First-principles data

*Mo(NH3)(CO)6 → *Mo(CO)6 + *NH3 on β-Mo2N(001) (Mo/N-terminated) | harmonic transition-state theory on optB88-vdW//rev-vdW-DF2 (remark: the same calculation in rev-vdW-DF2 missed its lab check on barriers; only an estimate, as no saddle converged) | log10 of the forward rate constant in s⁻¹ (200 °C): 9.2 | log10 of the forward rate constant in s⁻¹ (300 °C): 10.2 | log10 of the forward rate constant in s⁻¹ (400 °C): 11.0
4H-silicon carbide in P6_3mc, no. 186, H–O complex (H_i–O_i), spin state with total moment 1 μB for defect charge 0 and 0 μB for defect charge -1, metastable form of the defect at charge 0 | DD-r2SCAN (remark: one charge is never the lowest (negative U); such values missed their lab check) | relaxation energy (charge 0, from the geometry of charge -1): 0.50 eV | Huang Rhys factor (charge 0, from the geometry of charge -1): 6.1 | effective phonon energy (charge 0, along the 0/-1 configuration coordinate): 75 meV | relaxation energy (charge -1, from the geometry of charge 0): 0.70 eV | Huang Rhys factor (charge -1, from the geometry of charge 0): 7.6 | effective phonon energy (charge -1, along the 0/-1 configuration coordinate): 90 meV
(101)-oriented alpha-cristobalite SiO2 with 4.9 Q3 Si-OH surface sites per nm², band of the bend of OH bonded to Hf (mixed with the torsion of OH bonded to Si; one mode per cell) at the reacting site after the step Hf-O-H* + HfCl4 → Hf-O-HfCl3* + HCl (earlier: HfCl4 binds at O-H and loses Cl as HCl, then H2O replaces the grafted group's Cl with OH, releasing HCl (three times)), cell area 1.6 nm² | PBEsol (remark: not checked against measurements; the product may have lower forms) | infrared intensity (per cell, field normal to the surface): 6.7 km/mol
aqueous equilibrium [Ag(H2O)5]⁺ + C10H12N2O8⁴⁻ ⇌ [Ag(C10H12N2O8)(H2O)]³⁻ + 4 H2O, ligand, in any protonation state: ethylenediaminetetraacetate | ωB97M-V/SMD//B3LYP-D4 with no outer waters (remark: this method missed its lab check; the method's mean absolute error on like measurements is 9.3 log units; a structure keeps a stray imaginary mode) | log10 of the binding constant at 25 °C: 20.8 | standard Gibbs energy of reaction at 25 °C: -118.6 kJ/mol
bare β-Si3N4(0001), I atom (bonded to Si of the surface) of reacted SiH2I2 (split into H2ISi (on N and Si) and I (on Si)), coverage 0.67 per nm² | HSE06 ΔSCF on r2SCAN+rVV10 geometries (remark: not checked against measurements; the surface is metastable, as it has a lower form; other products may be lower) | core-level I 3d5/2 binding-energy shift (relative to I bonded to Si in gaseous SiH2I2): -1.22 eV
rutile titanium dioxide, Mg–H complex (Mg_Ti–H_i), charge 0, spin 1/2, about C1 symmetry, nucleus: Ti with 6 O at 1.84 to 2.09 Å, 2.09 Å from the atom with the most spin | r2SCAN on HSE06 geometries (remark: this charge is never the stable one; in a test radical the isotropic part was over 25% off the all-electron value) | isotropic ⁴⁷Ti hyperfine coupling a: 4.70 MHz | axial ⁴⁷Ti hyperfine coupling b (A∥ = a + 2b): -0.21 MHz
zirconium silicate in I4_1/amd, no. 141, La–La complex (LaZr–LaZr), charge +2, spin 2, about C2 symmetry, nucleus: Si with 4 O at 1.60 to 1.65 Å, 1.65 Å from the atom with the most spin, mean of 2 alike | r2SCAN on HSE06 geometries (remark: the defect's images may have set the spin's place) | net spin on the atom (in its Voronoi cell): -0.011 electrons
Ge(111) with a monolayer of Br (one on each outermost Ge atom), etch step Br2(g) → Br (on a further Br) + Br (on the site's neighbour Br and a further Br), with none of the surface's bonds parted (the first reaction of Br2 near the Ge-Ge back bond of (*Ge)3GeBr), 1.25 nm² surface cell | HSE06-D3(BJ)//r2SCAN+rVV10 (remark: its k-points omit Γ, so the gap may be too wide) | calculated gap of the thin slab with its surface states (before the step): 1.68 eV | highest occupied level of the slab (before the step, relative to vacuum): -6.07 eV | lowest unoccupied level of the slab (before the step, relative to vacuum): -4.39 eV | calculated gap of the thin slab with its surface states (at the transition state): 1.10 eV | calculated gap of the thin slab with its surface states (with the products adsorbed): 1.50 eV
breaking of the Si-O bond in Si(OH)2F-OH with H2PO4⁻ as the aqueous etching species, 1 M etchant, 3 more waters treated explicitly, associative channel | ωB97M-V/SMD//B3LYP-D4 (remark: this method missed its lab check) | Gibbs energy barrier at 25 °C (largest rise from the reactants or any minimum reached first): 31.7 kJ/mol | log10 of the Eyring rate per bond in s⁻¹ (25 °C, 1 mol/L of etchant): 7.2 | log10 of the second-order Eyring rate constant per bond in L mol⁻¹ s⁻¹ (25 °C, dilute limit): 7.5
polar orthorhombic (Pca21) HfO2 with Ce on 12.5% of the cation sites, (111) film at -2% biaxial strain, one quasi-random Hf28Ce4O64 cell, uniform polarization reversal through the tetragonal structure | LDA (remark: not checked against measurements; the tetragonal structure is distorted) | switching barrier: 46.7 meV per formula unit | energy of the reversed state relative to the start, with the dopants left in place: 12.4 meV per formula unit | spontaneous polarization (half the charge switched along c): 53.8 μC/cm²
NH2/H-terminated Si(100)-(2×1) (one of each per dimer, all NH2 on the same side of the dimer row), band of the rock of NH2 bonded to Si (4 modes per cell) at the reacting site before the step N-H* + MoO2Cl2 → N-MoO2Cl* + HCl, cell area 1.2 nm² | PBEsol (remark: not checked against measurements) | infrared intensity (per cell, field normal to the surface): 0.0 km/mol
amorphous In-Ga oxide (In:Ga = 3:1), O atom (bonded to 2 In and 1 Ga; 3.18 Å from the defect) at interstitial H (charge +1; as a hydroxyl; nearest metals In at 2.4 Å, In at 2.6 Å, Ga at 2.8 Å, In at 2.8 Å and In at 3.0 Å) | r2SCAN (remark: such values missed their lab check; a learned potential made the glass; includes a lasting rearrangement of the glass) | quadrupole coupling C_Q of ¹⁷O: 4.15 MHz | field-gradient asymmetry η: 0.40